First-principles data

We ran DFT (PBEsol) on Al1 Be3 Cu1 O5 in R3m and found that its modulus of rigidity is 117 GPa and its E-modulus is 295 GPa.